Rb2YScS4 (P2/m)
functional: SevenNet-0 (machine-learned potential)
modulus of rigidity (Hill average): 25.02 GPa
Hill-averaged Young's modulus: 63.58 GPa
highest Gamma-point phonon wavenumber of the calculated cell: 275.0 cm⁻¹
VRH Poisson's ratio: 0.271
polycrystalline longitudinal sound velocity: 4.834 km/s
polycrystalline shear wave velocity: 2.710 km/s

SrSnSSe (P4/mmm), constrained to the SrPbSSe lattice
functional: HSE
calculated Eg^dir: 0.558 eV

BeZnSe2 (I-42d), on the lattice of BeCdSe2
functional: r²SCAN
calculated band gap: 2.41 eV

BaTiO3 (barium titanate) (R-3), constrained to the BaZrO3 lattice
functional: GGA-PBEsol
static dielectric constant ε0: 31.4
experiment: unstrained BaTiO3 (P4mm): static permittivity 1200 (298 K)